First-principles data

At the transition-state theory on ωB97M-V//r²SCAN+rVV10 with a CCSD(T) cluster correction level, the etch step (*O)Si(CH3)3 + HCl(g) → *OH + SiCl(CH3)3(g) (HCl breaking the last Si-O back bond) on TMS-capped α-cristobalite SiO₂(101) (2.4 OTMS/nm², 2.4 OH/nm²) (1.63 nm² slab cell) (remark: r2SCAN+rVV10 missed its lab check on barriers) shows a log10 of the reaction rate per free site (s⁻¹) from the gas at 1 Torr and 25 °C of -23.9, a log10 of the reaction rate per free site (s⁻¹) from the gas at 1 Torr and 250 °C of -12.7, a log10 of the reaction rate per free site (s⁻¹) from the gas at 1 Torr and 600 °C of -6.8, a lg(k/s⁻¹) at 25 °C, reactant already adsorbed of -20.8, a lg(k/s⁻¹) at 250 °C, reactant already adsorbed of -6.8 and a lg(k/s⁻¹) at 600 °C, reactant already adsorbed of 0.6. According to LAK on r²SCAN geometries, an O atom (neighbours Ga at 1.89 Å (which has 4 O), In at 2.07 Å (5 O), In at 2.26 Å (4 O); 3.91 Å from the defect) at an O vacancy holding one H (charge 0; as H on metal; the missing O was bonded to 2 In and 2 Zn; nearest metals In at 2.1 Å, Zn at 2.4 Å, In at 2.4 Å, Zn at 2.6 Å and Ga at 4.1 Å) in low-density non-crystalline InGaZnO₄ (mass density 5.24 g/cm³) (remark: a learned potential made the glass; this form is never the stable one in HSE06) has a s-projected atomic spin population (PAW sphere) of 0.007 electrons and a spin-up minus spin-down p occupancy of the atom's PAW sphere of 0.060 electrons. According to rev-vdW-DF2//r²SCAN+rVV10, the F/O/Ru(0001) coadsorption system (4.0 F/nm² added to 1/4 ML of hcp-site O in a 2×2 pattern) (1.01 nm² slab cell) (remark: r2SCAN+rVV10 missed its lab check on level shifts) has a WF of 6.82 eV and a work function change relative to the unmodified surface of 1.37 eV.